Simulation summary

crystal & space group & theory & density [g/cm³] & mean distance to the nearest neighbour [Å] & lattice constant a [Å] & mean distance from the Ga site to its first shell of neighbours [Å] \\
\hline
Ga3O4 & Fd-3m, #227 & PBE & 5.654 & 2.054 & 8.626 & 2.055 \\